First-principles data

formula & space group & theory & result \\
\hline
TaW3 & Cmmm & DFT-r2SCAN & average volume per atom 16.3 A^3/atom \\
UKO3I & #11 & DFT-r2SCAN & me* along b 8.1 m0 \\